{"compound": "uncovered monoclinic HfO2 (-111)", "system": "etch step NF3(g) → F (on 1 Hf) + NF2 (on 1 Hf) (NF3 breaking its N-F bond), simulation cell with a 1.31 nm² cross-section parallel to the surface", "method": "r2SCAN+rVV10", "remark": "not checked against measurements", "activation barrier (from the adsorbed state) [eV]": 0.32, "transition-state energy (relative to the separated reactants) [eV]": -0.17, "reverse barrier [eV]": 0.91, "overall barrier (largest rise from any state to a later one) [eV]": 0.32}